{"formula": "Zr₃NiO", "sg": "Cmcm, No. 63", "case": "+1% uniaxial strain along [100], other dimensions held", "xc": "EV93", "D(E) averaged from about 0.2 eV below to about 0.2 eV above E_F [states/eV per atom]": 0.719}
{"formula": "Hf2FeIr3", "sg": "Cmmm", "xc": "DFT (PBEsol)", "D(E) averaged from about 0.2 eV below to about 0.2 eV above E_F [states/eV per atom]": 0.761, "degree of spin polarisation around E_F [%]": -38.45, "largest on-site spin moment [μB]": 2.113}
{"formula": "PtNi₂Pb₄", "sg": "R3̄m, No. 166", "xc": "mTASK", "D(E) averaged from about 0.2 eV below to about 0.2 eV above E_F [states/eV per atom]": 0.416}
{"formula": "Pt₂Pd₃Si₄", "sg": "P3m1, No. 156", "case": "on the lattice of Pt2Ni3Si4", "xc": "AM05", "D(E) averaged from about 0.2 eV below to about 0.2 eV above E_F [states/eV per atom]": 0.389}
{"formula": "TiWRuCo₃", "sg": "R3m, No. 160", "xc": "DFT (PBEsol)", "D(E) averaged from about 0.2 eV below to about 0.2 eV above E_F [states/eV per atom]": 1.553, "degree of spin polarisation around E_F [%]": -0.30}
{"formula": "Au₄AgIn", "sg": "Cmmm, No. 65", "xc": "HISS", "remark": "doubtful: the k-mesh, or the interpolation on it, may be too coarse", "D(E) averaged from about 0.2 eV below to about 0.2 eV above E_F [states/eV per atom]": 0.238}
{"formula": "Ni8N", "sg": "Fm-3m", "case": "spins ferromagnetic", "xc": "r2SCAN meta-GGA", "D(E) averaged from about 0.2 eV below to about 0.2 eV above E_F [states/eV per atom]": 1.156, "degree of spin polarisation around E_F [%]": -50.44, "largest on-site spin moment [μB]": 0.795}
{"formula": "Nb₅Se₄", "sg": "I4/m, No. 87", "xc": "HISS", "D(E) averaged from about 0.2 eV below to about 0.2 eV above E_F [states/eV per atom]": 0.385}